[r²SCAN+rVV10] ordered In0.5Al0.5Sb0.5As0.5 [R3m], neutral In vacancy: change of the net moment by a vacancy = 0.95 μB
[r²SCAN+rVV10] KBa7Fe3GeS16 [Pm], neutral S vacancy: change of the net moment by a vacancy = -0.61 μB
[r2SCAN] cubic Y2O3, neutral O vacancy: change of the net moment by a vacancy = 0.00 μB
[r2SCAN] Ti4TaW5N10 [Cm], neutral N vacancy: change of the net moment by a vacancy = 0.00 μB
[r²SCAN+rVV10] Na3Sr2GaAs2Te2 [Ibam], neutral Te vacancy: change of the net moment by a vacancy = 0.00 μB
[r²SCAN+rVV10] Na2Sr2HgPo2Te [R-3m], neutral Te vacancy: change of the net moment by a vacancy = 0.00 μB
[r²SCAN+rVV10] Li16Zn8Al16Se37S2 [P1], neutral Zn vacancy: change of the net moment by a vacancy = 0.00 μB
[r²SCAN+rVV10] BiSbS3 [R3m], neutral S vacancy: change of the net moment by a vacancy = 0.00 μB
[r2SCAN] Ca7FeHf6N14 [P-1], neutral N vacancy: change of the net moment by a vacancy = 1 μB
[r2SCAN] Ba2Mg2Zn2B3As4N3 [P-1], neutral N vacancy: change of the net moment by a vacancy = 1 μB
[r2SCAN] Nb3AlC2 [P6_3/mmc], neutral C vacancy: change of the net moment by a vacancy = 0.00 μB
[r2SCAN] Na3Al2V3O12 [Ia-3d], neutral O vacancy: change of the net moment by a vacancy = 0.00 μB